formula; space group; theory; formation energy per atom [eV/atom]
tetragonal Ca₂Pt₃ZnSn₄; P4̄m2; r2SCAN; -0.69
orthorhombic PtCu₂Au₂; Cmmm; r2SCAN; -0.09
monoclinic NbSeI₃; C2/c; r²SCAN+rVV10; -0.63
monoclinic Rb₃CmAt₆; C2; r²SCAN+rVV10; -1.37
tetragonal Ti₂Co₂IrPtZn₂; P4̄m2; r2SCAN; -0.60
hexagonal Ti₆GaSn₂; P6̄2m; r2SCAN; -0.37
rhombohedral MgMnSc₂O₆; R3̄; r²SCAN+U; -3.08
Cu2PdGeSe4; I-42m; r2SCAN; -0.25
C4H14GaN; Pnma; r²SCAN+rVV10; -0.16
tetragonal CsTl₆Bi₂; P4/mmm; r²SCAN+rVV10; -0.12
C22H16AgN2O8S8; P-1; r²SCAN+rVV10; -0.06
orthorhombic Sc₆PdCu₅; Cmmm; r2SCAN; -0.38